Simulation summary

the Zr-Cu-Sn compound Zr$_6$CuSn [Pm$\bar{3}$] was studied in r²SCAN, where its near-Fermi-level density of states (DOS, window half-width ≈ 0.2 eV) equals 0.607 states/eV per atom.
Within r²SCAN, the Cu-Al compound CuAl$_5$ [Pmmm] is found to have an average volume per atom of 15 Å³ per atom.
Within SevenNet-l3i5+D3(BJ) (machine-learned potential), Ba2PbF6 [Immm] is found to have a polycrystalline shear modulus in the Voigt-Reuss-Hill approximation of 23.73 GPa, a Young's modulus (Voigt–Reuss–Hill average) of 63.17 GPa, a ν$_{VRH}$ of 0.331, a longitudinal sound speed in the polycrystalline material of 4.067 km s⁻¹, a transverse elastic wave velocity in the polycrystal of 2.044 km s⁻¹ and a Debye characteristic temperature from elastic data of 254.2 K.
the Mg-Ir-Cu compound Mg$_3$Ir$_2$Cu [Cmmm] was studied in HSE, where its E$_f$ equals -0.3 eV per atom.
Within optB86b-vdW, the W-Ag compound WAg$_3$ [Pmmm] (remark: doubtful: it includes the strain energy of another functional's geometry) is found to have an E$_f$ of 0.6 eV per atom.
TiPtSSe$_3$ [P3m1] was studied in r2SCAN+rVV10+SOC, where its near-Fermi-level density of states (DOS, window half-width ≈ 0.2 eV) equals 0.164 states/eV per atom.
Within PET-MAD-S 1.6 (machine-learned potential), CuO [P42/mmc] (+1.5% biaxial strain in the (100) plane) is found to have a frequency of the lowest Γ-point optical mode (negative values denote imaginary frequencies) of 169.5 1/cm.
Within SevenNet-0+D3(BJ) (machine-learned potential), potassium nitrite (KNO$_2$) [C2] is found to have a frequency of the lowest Γ-point optical mode (negative values denote imaginary frequencies) of 97.73 1/cm.